DFT results

r²SCAN predicts that intermetallic Ti2Rh5Ga [Pbam] has a modulus of elasticity in shear of 108 GPa and a Young modulus of 281 GPa.